First-principles data

Compound  Theory  Remark  Result
R-3c AlF3(10-14) on Pm-3m ScF3(110)  r²SCAN+rVV10  -  work per unit area to separate the interface into two free surfaces 1.47 J/m^2; shortest interatomic distance across the interface 1.80 Å; interface dipole Δ 0.938 eV
Im-3m Fe(110) on Fd-3m Mg2GeO4(110)  r²SCAN+rVV10  this method failed a lab check: work of separation  work per unit area to separate the interface into two free surfaces 2.27 J/m^2
film of SnO₂(101) on WSe₂(0001)  r²SCAN+rVV10  -  work per unit area to separate the interface into two free surfaces 0.480 J/m^2; shortest interatomic distance across the interface 2.88 Å; interface dipole Δ 0.817 eV
film of perovskite CaSnO₃(001) on YScO₃(001)  r²SCAN+rVV10  -  work per unit area to separate the interface into two free surfaces 3.43 J/m^2; shortest interatomic distance across the interface 2.06 Å; interface dipole Δ 0.152 eV
Fd-3m Ge(111) on P-3m1 La2O3(0001)  r²SCAN+rVV10  -  work per unit area to separate the interface into two free surfaces 0.671 J/m^2; shortest interatomic distance across the interface 3.26 Å; interface dipole Δ 0.326 eV
film of NaF(100) on KBrO₃(112̄0)  r²SCAN+rVV10  -  work per unit area to separate the interface into two free surfaces 0.285 J/m^2; shortest interatomic distance across the interface 2.30 Å; interface dipole Δ -0.489 eV
film of FeAl₃Si₂(001) on LaCuOS(001), lattice match 2  r²SCAN+rVV10  this method failed a lab check: work of separation  work per unit area to separate the interface into two free surfaces 2.44 J/m^2
Fm-3m Ag(111) on Pbcn W2C(010)  r²SCAN+rVV10  -  work per unit area to separate the interface into two free surfaces 2.89 J/m^2; shortest interatomic distance across the interface 2.23 Å